Computed values

rhombohedral C5NbTa2V2 (space group No. 166), N_C (next to 3 Nb and 3 V), 1 in 20
functional: OFR2
remark: doubtful: the cells may differ in a second way, such as a distortion that only some of them made, so their differences needn't come from the stated change
D(E) averaged from about 0.4 eV below to about 0.4 eV above EF: 0.387 states/eV per atom

HfNi6Ge6 (space group P6/mmm), (10-11) surface, 11.4 Å film
functional: DFT-HSE06
work function Φ: 4.84 eV

monoclinic F6Mn2Sr (space group No. 12), (010)-oriented surface, 8.1 Å film
functional: DFT-PBEsol
remark: not the ground state
net magnetic moment μ: 1.11 Bohr magnetons per atom

Sc2PdAg (space group Fm-3m), (110) surface, 4.7 Å film
functional: rev-vdW-DF2
remark: doubtful: it includes the strain energy of another functional's geometry
γ_surf: 1.27 J/m2

orthorhombic AgMg2Y (space group No. 63), B_i^{×}, 32-atom cell, from the pure elements
functional: OFR2
remark: doubtful: it includes the strain energy of another functional's geometry
E_form: 0.81 eV

Zn3S2Te (space group Cc), As substituting for S (site 1 of 2), 1 in 12
functional: DFT-r2SCAN
unit-cell edge length a: 6.895 Å
length of lattice vector b: 12.01 Å
c: 6.868 Å
average of the 4 shortest interatomic distances from the doping site: 2.410 Å
volume change per atom: 0.727 %

SC16 AsGa (space group No. 205), Cl_As, 1 in 16
functional: DFT-r2SCAN
calculated maximum bandgap in the neighbourhood of the Fermi energy: 0.282 eV
calculated E_LUMO − E_HOMO: 0.282 eV
measured: undoped AsGa (zincblende, F-43m): band gap 1.42 eV (298 K)

trigonal Cd5S4Se2Zn (space group No. 156), Zn_Se^{×} (site 1 of 2), 36-atom cell, from the pure elements
functional: BLYP
remark: doubtful: it includes the strain energy of another functional's geometry
E_form: 2.80 eV

Ti2Pd3 (space group C2/m)
functional: HISS
D(E) averaged from about 0.4 eV below to about 0.4 eV above EF: 0.481 states/eV per atom

ε-Al8Fe5, In_Al (11-fold site), 1 in 16
functional: DFT-r2SCAN
unit-cell edge length a: 8.839 Å
average of the 11 shortest interatomic distances from the doping site: 2.738 Å
volume change per atom: 2.223 %

trigonal Ir2Rh (space group No. 164), (0001)-oriented surface, 13.2 Å film
functional: TM
work function Φ: 5.52 eV

tetragonal Ca4Cd3CuO8 (space group No. 139)
functional: DFT-r2SCAN
E_form: -1.92 eV atom⁻¹